Task: estimate the optB88-vdW result for BaCuO2 (space group P4/mmm).
Answer: density of states within about 0.4 eV of the Fermi level 0.371 states/eV per atom